Computed values

orthorhombic BaSi2 [Pnma] | r²SCAN | theoretical density: 3.63 g/cc | E_compound − E_competing phases: -30 meV per atom | cohesive energy: 4.25 eV per atom [expt.: density = 3.54 g/cm³ (orthorhombic BaSi2 type)]
La₂MoO₆ [I4₁/acd] | r²SCAN | formation energy: -3.18 eV per atom